Calculated properties

Task: estimate the GGA-PBEsol result for CsLi2RhCl6 in #148.
Answer: G_H 8.49 GPa, polycrystalline Young's modulus (Hill) 21.84 GPa, single-crystal elastic constant C11 37.01 GPa, single-crystal elastic constant C12 10.54 GPa and single-crystal elastic constant C13 7.84 GPa

Q: What does MACE-MPA-0 (machine-learned potential) give for ZrHfTiO in #71?
A: The G_H is 46.31 GPa, the polycrystalline Young's modulus (Hill) is 124.1 GPa, the highest Γ-point phonon frequency of the simulation cell is 392.7 cm^-1, the mixing energy relative to ZrTi2O and ZrHf2O in the Cmmm structure is 1.393 meV atom⁻¹, the polycrystalline Poisson's ratio ν (Hill average) is 0.340 and the longitudinal sound velocity v_l (polycrystalline) is 4.731 km s⁻¹.

Task: estimate the GGA-PBEsol result for LaInSeS in #6.
Answer: G_H 34.50 GPa, polycrystalline Young's modulus (Hill) 87.26 GPa, polycrystalline Poisson's ratio ν (Hill average) 0.265, longitudinal sound velocity v_l (polycrystalline) 4.177 km s⁻¹, speed of sound (shear waves, polycrystal) 2.362 km s⁻¹ and Debye temperature from elastic constants 269.3 K

Task: estimate the PET-OMAD-S (machine-learned potential) result for BaCaAu2Ag2 in #164.
Answer: G_H 18.37 GPa, polycrystalline Young's modulus (Hill) 49.30 GPa, single-crystal elastic constant C11 98.09 GPa, single-crystal elastic constant C12 62.60 GPa, single-crystal elastic constant C13 28.92 GPa and single-crystal elastic constant C33 60.43 GPa

Task: estimate the GGA-PBEsol result for Rb2SeI6 in #225.
Answer: G_H 6.08 GPa, polycrystalline Young's modulus (Hill) 15.89 GPa, single-crystal elastic constant C11 18.74 GPa, single-crystal elastic constant C12 11.29 GPa and single-crystal elastic constant C44 8.44 GPa

Q: What does PET-MAD-S 1.6+D3(BJ) (machine-learned potential) give for HfSnS4 in I-4?
A: The G_H is 8.58 GPa, the polycrystalline Young's modulus (Hill) is 21.82 GPa, the single-crystal elastic constant C11 is 23.20 GPa, the single-crystal elastic constant C12 is 6.11 GPa, the single-crystal elastic constant C13 is 18.56 GPa and the single-crystal elastic constant C33 is 33.30 GPa.

Task: estimate the MACE-MPA-0 (machine-learned potential) result for Ta2MoCN2 in #6 (remark: doubtful: it relaxed to a cell whose proportions differ from the given one's by over 8%).
Answer: G_H 77.65 GPa, polycrystalline Young's modulus (Hill) 212.0 GPa, polycrystalline Poisson's ratio ν (Hill average) 0.365, longitudinal sound velocity v_l (polycrystalline) 5.452 km s⁻¹, speed of sound (shear waves, polycrystal) 2.514 km s⁻¹ and Debye temperature from elastic constants 376.7 K

Q: What does PET-OMAD-S (machine-learned potential) give for BaAg2Si2 in #139?
A: The G_H is 40.69 GPa, the polycrystalline Young's modulus (Hill) is 102.8 GPa, the single-crystal elastic constant C11 is 118.4 GPa, the single-crystal elastic constant C12 is 36.67 GPa, the single-crystal elastic constant C13 is 55.37 GPa and the single-crystal elastic constant C33 is 120.0 GPa.

Task: estimate the GGA-PBEsol result for CsNaAuBi in #40.
Answer: G_H 6.03 GPa, polycrystalline Young's modulus (Hill) 15.64 GPa, polycrystalline Poisson's ratio ν (Hill average) 0.297, longitudinal sound velocity v_l (polycrystalline) 1.821 km s⁻¹ and speed of sound (shear waves, polycrystal) 0.979 km s⁻¹

Q: What does PET-OMat-S (machine-learned potential) give for Ba2Ca2Ag3AuBi4 in #8?
A: The G_H is 17.05 GPa, the polycrystalline Young's modulus (Hill) is 44.07 GPa, the highest Γ-point phonon frequency of the simulation cell is 160.9 cm^-1, the mixing energy relative to BaCaAu2Bi2 and BaCaAg2Bi2 in the P-3m1 structure is -2.442 meV atom⁻¹, the polycrystalline Poisson's ratio ν (Hill average) is 0.293 and the longitudinal sound velocity v_l (polycrystalline) is 2.740 km s⁻¹.

Q: What does PET-OMAD-S (machine-learned potential) give for PtCu3 in #139?
A: The G_H is 52.31 GPa, the polycrystalline Young's modulus (Hill) is 143.8 GPa, the ΔE relative to Pm-3m is 4.87 meV atom⁻¹, the polycrystalline Poisson's ratio ν (Hill average) is 0.375, the longitudinal sound velocity v_l (polycrystalline) is 4.484 km s⁻¹ and the speed of sound (shear waves, polycrystal) is 2.007 km s⁻¹.

Task: estimate the PET-MAD-S 1.6 (machine-learned potential) result for Sr2CaIn3Bi6 in #12.
Answer: G_H 11.89 GPa, polycrystalline Young's modulus (Hill) 32.31 GPa, highest Γ-point phonon frequency of the simulation cell 157.0 cm^-1, mixing energy relative to SrInBi2 and CaInBi2 in the P4/mmm structure -1.854 meV atom⁻¹, polycrystalline Poisson's ratio ν (Hill average) 0.359 and longitudinal sound velocity v_l (polycrystalline) 2.577 km s⁻¹

Task: estimate the SevenNet-0 (machine-learned potential) result for ZnNiO2 in #47.
Answer: G_H 59.97 GPa, polycrystalline Young's modulus (Hill) 161.9 GPa, highest Γ-point phonon frequency of the simulation cell 511.9 cm^-1, polycrystalline Poisson's ratio ν (Hill average) 0.350, longitudinal sound velocity v_l (polycrystalline) 6.262 km s⁻¹ and speed of sound (shear waves, polycrystal) 3.011 km s⁻¹

Task: estimate the PET-OMat-S (machine-learned potential) result for Y2ZrAl6 in #191.
Answer: G_H 62.15 GPa, polycrystalline Young's modulus (Hill) 148.7 GPa, single-crystal elastic constant C11 175.4 GPa, single-crystal elastic constant C12 45.72 GPa, single-crystal elastic constant C13 49.11 GPa and single-crystal elastic constant C33 111.2 GPa

Q: What does GGA-PBEsol give for AuCuGa2Se4 in #121?
A: The G_H is 22.41 GPa, the polycrystalline Young's modulus (Hill) is 60.61 GPa, the single-crystal elastic constant C11 is 87.00 GPa, the single-crystal elastic constant C12 is 57.68 GPa, the single-crystal elastic constant C13 is 59.34 GPa and the single-crystal elastic constant C33 is 88.72 GPa.

Q: What does MACE-MPA-0+D3(BJ) (machine-learned potential) give for InAlS3 in #12?
A: The G_H is 18.77 GPa, the polycrystalline Young's modulus (Hill) is 48.23 GPa and the polycrystalline Poisson's ratio ν (Hill average) is 0.284.